r2SCAN+U predicts that LaMnHfO5 (P21) has a highest magnetic moment on any atom of 3.35 μ_B, a saturation magnetization of 0.00 T and a min(E_non-FM) − EFM of -2 meV per magnetic atom.

DFT-r2SCAN predicts that FeZn (P4/mmm) has a highest magnetic moment on any atom of 2.73 μ_B, a saturation magnetization of 1.17 T, a Fermi-level spin polarization magnitude of 38 % and a min(E_non-FM) − EFM of 48.9 meV per magnetic atom.

DFT-r2SCAN predicts that Li2Co2Rh2Ga5 (R-3m) has a magnetization M of 0.00 μ_B/atom.

DFT-r2SCAN gives BaRh2SiS6 (P-1) an E_form of -1.01 eV atom⁻¹.

r2SCAN+rVV10 predicts that Ge2WSe7 (Pc) has a magnetization M of 0.00 μ_B/atom.

DFT-r2SCAN predicts that Zr4V3CrAs4 (Pm) has a mean atomic volume of 16.8 Å³/atom.

DFT-r2SCAN gives Cu3MoO6 (P-1) a highest magnetic moment on any atom of 0.63 μ_B, a saturation magnetization of 0.00 T and a min(E_non-FM) − EFM of -19.5 meV per magnetic atom.

G0W0 with the Bethe-Salpeter equation (from r2SCAN) gives strontium tetraborate (Pmn21) an energy of the lowest-lying direct excitonic state at the G₀W₀+BSE level of 9.98 eV and a calculated Eb of the optical-gap exciton of 1.22 eV.

DFT-r2SCAN predicts that AlTi2N3 (P63mc) has a crystal density of 4.61 g/cm³, an E_hull (compound itself excluded from the hull) of 128 meV/atom, a crystal binding energy relative to isolated atoms of 6.27 eV atom⁻¹ and a N(EF) of 0.28 per eV per atom.

DFT-r2SCAN gives V3Mn20C6 (I4/mmm) a bulk elastic modulus of 132 GPa.

r2SCAN+rVV10 gives ZnCrTiSe3S (P3m1) a mean atomic volume of 20.2 Å³/atom.

r2SCAN+rVV10 gives YTaF8 (P21) an E_form of -3.92 eV atom⁻¹.